DFT results

1. B3NO6 (P1): HSE06 calculated band gap Eg 3.0 eV
2. rock-salt SnSe: r2SCAN+rVV10 ρ_calc 6.13 g/cm3, cohesive energy Ec 3.52 eV/atom, density of states at the Fermi level 0.013 per eV per atom [experiment: SnSe (Pnma): cohesive energy = 619 kJ/mol (heats of formation); SnSe (orthorhombic, Pnma): density = 6.174 g/cm³]
3. Ca3La2As4 (Pnma), spin-unpolarized: r2SCAN formation energy from the elements -1.5 eV/atom
4. AuCr2SbO4 (P3): r2SCAN+U+rVV10 magnitude of the spin polarization at the Fermi level 2 %, energy gain of the FM state over the most stable alternative spin configuration -70 meV per magnetic atom
5. ordered NbAs0.5P0.5 (Pmn2_1): r2SCAN B0 152 GPa
6. GaReI6 (P-1): r2SCAN+rVV10 V/N 42 Å³ per atom
7. SrV4O9 (P4/n): r2SCAN+U (remark: the magnetic order is undecided) site magnetic moment (max.) 0.70 μ_B, magnetization 0.00 T, energy gain of the FM state over the most stable alternative spin configuration -3 meV per magnetic atom
8. BaFeZnAs2 (P4/nmm): revTPSS site magnetic moment (max.) 2.28 μ_B, magnetization 0.00 T, magnitude of the spin polarization at the Fermi level 0.00 %, energy gain of the FM state over the most stable alternative spin configuration -162 meV per magnetic atom
9. NiTi2V2N3 (Pmmn): r2SCAN site magnetic moment (max.) 0.77 μ_B, magnetization 0.02 T, magnitude of the spin polarization at the Fermi level 4 %
10. Ta2MoSi2N6 (P6_3/mmc): r2SCAN ρ_calc 8.51 g/cm3, signed distance to the hull of all other phases (positive above) 84 meV/atom, cohesive energy Ec 6.53 eV/atom, density of states at the Fermi level 0.12 per eV per atom
11. SrNi3B3 (C2/m): r2SCAN formation energy from the elements -0.3 eV/atom
12. NiP2Se7 (P2_12_12_1): r2SCAN+rVV10 magnetic moment 0.0 μ_B/atom
13. La2Mo2O9 (P1), (001) surface plane: r2SCAN surface formation energy 0.5 J m⁻²
14. KBC2O6 (C2): r2SCAN magnetic moment 0.0 μ_B/atom
15. LiAgAl2Te4 (Pc): r2SCAN+rVV10 formation energy from the elements -0.6 eV/atom
16. Zr5Al3C2 (Pmmn): r2SCAN V/N 17 Å³ per atom